{"formula": "α-quartz silicon dioxide", "sg": "P3₂21, #154", "case": "complex of N incorporated on the O sublattice and As incorporated on the Si sublattice, charge +1, spin 1/2, about C1 symmetry, nucleus: O with 2 Si at 1.59 to 1.62 Å, 2.63 Å from the atom with the most spin", "xc": "hybrid DFT (HSE06)", "¹⁷O HFC principal value Aii (lowest in magnitude) [MHz]": -0.41, "principal component of A(¹⁷O) with the second-largest magnitude [MHz]": -0.92, "¹⁷O A-tensor eigenvalue of largest magnitude [MHz]": -4.74, "core-polarisation term of the isotropic ¹⁷O HFCC [MHz]": 0.79}